DFT results

* trigonal BaZn2V2O8 in No. 147: r²SCAN (remark: without LO-TO splitting) maximum zone-center phonon frequency (no LO-TO splitting) 995 cm^-1
* monoclinic Sn2P2Se6 in No. 14, temperature: 300 K: r²SCAN+rVV10 phonon frequency at which cumulative κ_lat reaches 50% of the total 22 cm^-1, phonon frequency at which cumulative κ_lat reaches 90% of the total 73 cm^-1